Calculated properties

Formula & Symmetry & System & Theory & Remark & Result & measured \\
\hline
Hf-Pd compound HfPd8 & I4/mmm & - & vdW-DF-C09 & - & volume 15.0 Å³/atom & - \\
C10H12Br2CuN4O2 & P-1 & under 4 GPa & rVV10 & without LO-TO splitting & highest zone-center phonon frequency 3152 cm-1 & - \\
Fe-Co-Pd compound FeCo3Pd & P-1 & P-1 site ordering, fraction of unlike pairs = 75% & HSE06 & doubtful: it includes the strain energy of another functional's geometry & energy relative to the Cm order 1.251 meV/atom & - \\
fluorite TiO2 & Fm-3m & - & PBEsol & - & bulk modulus 270 GPa & TiO2 (rutile, P42/mnm): bulk modulus 216 GPa (298 K) \\
Zr-Nb-Ir compound ZrNb5Ir2 & P-4m2 & - & SevenNet-l3i5 (machine-learned potential) & - & lowest optical phonon at the zone centre (negative if imaginary) 58.36 cm⁻¹ & - \\
RbLiCrO4 (rubidium lithium chromium oxide) & P31c & - & HSE06 & - & formation energy -1.89 eV/atom & - \\
tetragonal YOF & - & fixed PuOF cell & r2SCAN & without LO-TO splitting & highest zone-center phonon frequency 491 cm-1 & - \\
Pd-Co-Sn compound Pd2CoSn4 & C2/m & +3% biaxial strain parallel to (001), zero out-of-plane strain & PBEsol & - & computed band gap 0.00 eV & - \\
Nb3MnSi2Sn2 & P-6m2 & - & PET-OMat-S (machine-learned potential) & - & elastic constant C44 119.7 GPa; Poisson's ratio (Hill average) 0.259; longitudinal speed of sound in a polycrystal 5.377 km/s; transverse speed of sound in a polycrystal 3.066 km/s; elastic Debye temperature 383.3 K & - \\
Co-Cu-Bi compound CoCuBi & F-43m & - & r2SCAN & doubtful & net magnetic moment 0.57 μB/atom & - \\
Al4CO4 & Cmc2_1 & - & HSE06+BSE & - & median energy of the optical transitions 8.637 eV & - \\
Y-Lu-Au compound YLu2Au3 & P4/mmm & - & SevenNet-l3i5 (machine-learned potential) & - & volume 22.6 Å³/atom & - \\
Re3Si (rhenium silicide) & Fm-3m & - & r2SCAN & - & density of states within about 0.2 eV of the Fermi level 0.685 states/eV per atom; mean Fermi velocity 4.268 10⁵ m/s; shear modulus (Hill average) 63.66 GPa; Young's modulus (Hill average) 179.7 GPa; elastic constant C11 412.5 GPa; elastic constant C12 299.5 GPa & - \\
Y3GaSe2 & Immm & - & PET-MAD-S 1.6 (machine-learned potential) & without LO-TO splitting & highest zone-center phonon frequency 200 cm-1 & - \\
C6N6O3 & P2_1 & (001)-plane biaxial strain: +1.5% & rVV10 & doubtful & hole mass (harmonic mean over directions) 4.143 m_e & - \\
Sc-Sn compound Sc3Sn & Pm-3m & - & r2SCAN & - & volume 23.0 Å³/atom & - \\
Mg3HgS4 & P-43m & - & r2SCAN & - & formation energy -1.29 eV/atom & - \\
Cu2MgSnS2Se2 & C2 & - & r2SCAN & - & computed smallest direct gap 0.439 eV & - \\
RaMnTeO6 & P312 & - & AK13 & - & hole mass (harmonic mean over directions) 2.986 m_e; largest spin moment on one atom 2.941 μB & - \\
Cr3AgSe8 (chromium silver selenide) & C2/m & FM spin arrangement & PBEsol & - & density of states within about 0.4 eV of the Fermi level 0.418 states/eV per atom; spin polarisation near the Fermi level 37.82 %; largest spin moment on one atom 2.762 μB & - \\
Pb3Sn3Se4Te2 & C2/m & under +2.25% shear between [010] and [001] & r2SCAN & - & mean distance to the nearest neighbour 3.070 Å; shortest distance from Pb to its first shell of neighbours 3.019 Å; longest distance from Pb to its first shell of neighbours 3.177 Å & - \\
Fe5Pt4Ni & P4/mmm & +0.75% uniaxial strain along [001] & r2SCAN & doubtful & energy relative to the unstrained cell 0.435 meV/atom & - \\
CuFeBr2I2 & P1 & (010)-plane biaxial strain: -2% & SCAN0 & - & largest spin moment on one atom 3.974 μB & - \\
TaAg5 & P-62m & - & PET-OMat-S (machine-learned potential) & - & elastic constant C44 32.27 GPa; Poisson's ratio (Hill average) 0.319; longitudinal speed of sound in a polycrystal 3.940 km/s; transverse speed of sound in a polycrystal 2.033 km/s; elastic Debye temperature 261.1 K & - \\
Sr-Ag-Sn compound SrAg4Sn & F-43m & - & r2SCAN & - & volume 21.5 Å³/atom & - \\
BaTiP2 (barium titanium phosphide) & Cmcm & - & MACE-MPA-0+D3(BJ) (machine-learned potential) & without LO-TO splitting & highest zone-center phonon frequency 383 cm-1 & - \\
Mn-Pt-Al compound MnPt2Al & Cmmm & - & PBEsol & not the ground state & volume 14.2 Å³/atom & - \\
Ti-Co compound TiCo & Pm-3m & ε_[111] = -2.4%, uniaxial & PBEsol+SOC & doubtful & largest spin moment on one atom 0.666 μB & - \\
Ti-Ga compound Ti5Ga3 & Cmmm & - & PBEsol & without LO-TO splitting & highest zone-center phonon frequency 287 cm-1 & - \\
Ta-W compound Ta3W2 & I4/mmm & - & LDA (VWN) & - & density of states within about 0.2 eV of the Fermi level 0.870 states/eV per atom & - \\
Ni-Fe compound Ni3Fe & Pmmn & (001)-plane biaxial strain: -3% & HSE06 & - & density of states within about 0.2 eV of the Fermi level 0.293 states/eV per atom; spin polarisation near the Fermi level -31.05 %; largest spin moment on one atom 3.353 μB & unstrained Ni3Fe (Cu3Au type, Pm-3m): ordered moment 2.99 μB (for Fe, ordered state) \\
MoP2 (molybdenum phosphide) & Cmc2_1 & ε_[100] = -0.75%, uniaxial & PET-OMAD-S (machine-learned potential) & - & volume 14.3 Å³/atom & - \\